Computed values

a shorted capacitor of polar (Pca21) Hf0.5Zr0.5O2 (001) between Mo(110) electrodes, 8 cation planes thick, ordered alloy, bcc Mo strained to fit the film, abrupt single-domain model, polarization counted from cubic fluorite, with 1/2 O removed and 1/2 F added for each outermost cation at its top interface, polarized away from the top interface
functional: PBEsol with a finer k-mesh on r²SCAN+rVV10 geometries
remark: not checked against measurements; includes any change in the interface's reconstruction
energy change from the stoichiometric interface (relative to O2 and F2 at 0 K, uncorrected): 0.52 eV per O replaced